compound	symmetry	case	method	remark	formation energy [eV/atom]
Bi₄O₇	#2	-	MACE-MPA-0+D3(BJ) (machine-learned potential)	-	-1.38
Fe5Co3Pd2	P4/mmm	-	HSE06	doubtful: it includes the strain energy of another functional's geometry	-0.34
W2SeTe3	Pmc21	sheet, 1 layer	HSE06	doubtful: it includes the strain energy of another functional's geometry	-0.24
Pd₄NiPt₄	#139	-	HSE06	doubtful	-0.15